Computed values

gas-phase dissociation Sn(OH)(acac)⁻ → Sn(acac) + OH⁻, acac: acetylacetonato
functional: ωB97M-V//ωB97X-D3(BJ)
remark: not checked against measurements
energy of dissociation at 0 K: 2.92 eV

dissociation of gas-phase HCl⁺ into Cl⁺ and H
functional: ωB97M-V//ωB97X-D3(BJ)
remark: not checked against measurements
energy of dissociation at 0 K: 4.74 eV